Calculated properties

amorphous GeSe, reaction Ge-Se + NH3 → Ge-NH2 + H-Se of one molecule with one Ge-Se bond, at one 2.43 Å bond picked for a low transition state, with the attacked Ge bonded to 2 Se and 2 Ge, and the leaving Se to 2 Ge at an angle of 94° to the bond; r²SCAN+rVV10 (remark: this method missed its lab check on reaction energies; a learned potential made the glass; other bonds change too); reaction energy (from the free gas and the empty glass, negative if favourable) 0.42 eV
Si0.5Ge0.5(100)-(2×1), with one Cl on each dimer atom, etch step (*Si)GeCl3 + H(g) → *Si• + GeHCl3(g) (H• breaking the last Ge-Si back bond, from the Ge side; once the site has reacted with 2 Cl2), at a site with one Ge that starts bonded to Cl at 2.18, Cl at 2.18, Cl at 2.20, Cl at 2.77 and Si at 2.53 Å, whose 2.53 Å bond breaks, 1.22 nm² cell; RPBE//r²SCAN+rVV10 (remark: not checked against measurements; includes the strain of a crowded layer; may include the relief of strain in an etched pit; one random arrangement of the alloy; other bonds change too); reaction energy (from the separated reactants to the separated products) -5.36 eV
Ga2O3 with an amorphous structure, reaction Ga-O + HBr → Ga-Br + H-O of one molecule with one Ga-O bond, at one 1.79 Å bond selected for low transition-state and product energies, attacked Ga coordinated by 4 O, leaving O by 2 Ga, Ga–O–Ga angle 103°; PBE0-D3(BJ) on r²SCAN+rVV10 geometries (remark: the same calculation in r2SCAN+rVV10 missed its lab check on reaction energies; a learned potential made the glass; other bonds change too; the search is unsure in glasses with a metal; the molecule falls apart with no barrier; the attacked bond doesn't fully break); reaction energy (from the free gas and the empty glass, negative if favourable) -1.72 eV
fragmentation of adsorbed SiH2Cl2 into adsorbed SiH2Cl and one chlorine adatom on the Si-terminated (112) face of tetragonal WSi2 with silicon predeposited at an areal density of 14.5 atoms/nm², supercell area of 1.24 nm²; rev-vdW-DF2 (remark: not checked against measurements; the surface itself rearranges; the layer rearranges into a lower form than its reference; an adsorbed state may be short-lived; the search may have missed a lower arrangement of the layer); reaction energy (each species adsorbed separately) -1.26 eV
silanol-terminated SiO2(101) in the α-cristobalite structure, αOH = 4.9 OH/nm² (single silanols only), reaction O-H* + Ni(dmap)2 → O-Ni(dmap)* + Hdmap (first ligand exchange; dmap = 1-dimethylamino-2-propoxo), 1.63 nm² supercell; rev-vdW-DF2//r²SCAN+rVV10 (remark: not checked against measurements; its electronic state is in doubt); reaction energy (from the separated reactants to the separated products, at the best site found) 0.22 eV
the reaction CHCHCHCHCH* + O* → CHCHCCHCH* + OH* on Rh(100); optB88-vdW//rev-vdW-DF2 (remark: not checked against measurements); reaction energy (each species adsorbed separately) -0.49 eV
the reaction SiCH3* + H* → CH4* + Si* on Mo/Si-terminated tetragonal MoSi2(110); r²SCAN+rVV10//rev-vdW-DF2 (remark: not checked against measurements); reaction energy (each species adsorbed separately) 0.03 eV
reaction Al(acac)I* → AlI* + acac* on Al-terminated Ni2Al3(10-11), acac: acetylacetonate; RPBE//rev-vdW-DF2 (remark: this method puts whole depositions too far uphill); reaction energy (each species adsorbed separately) -0.25 eV
the reaction SiHOC(CH3)(CHC(CH3)(O))* → acac* + SiH* on Pt(111), acac: acetylacetonate; r²SCAN+rVV10//rev-vdW-DF2 (remark: not checked against measurements); reaction energy (each species adsorbed separately) 0.65 eV
CN(a) → C(a) + N(a) over the Al/Co-terminated CoAl(110) facet; r²SCAN+rVV10//rev-vdW-DF2 (remark: not checked against measurements; the slab's lower magnetic state isn't used); reaction energy (each species adsorbed separately) -0.22 eV
Cp(ads) → cyclo[CCHCHCHCH](ads) + H(ads) on the Si-terminated (110) surface of Mo5Si3; r²SCAN+rVV10//rev-vdW-DF2 (remark: not checked against measurements); reaction energy (each species adsorbed separately) -0.43 eV
LaAlO3 with an amorphous structure, reaction Al-O + H2 → Al-H + H-O of one molecule with one Al-O bond, for a representative 1.81 Å bond between the Al under attack (bound to 5 O) and the leaving-group O (bound to 2 Al and 1 La, at 114° and 125° to the bond); r²SCAN+rVV10 (remark: this method missed its lab check on reaction energies; a learned potential made the glass; other bonds change too; the search is unsure in glasses with a metal; the attacked bond doesn't fully break); reaction energy (from the free gas and the empty glass, negative if favourable) 1.62 eV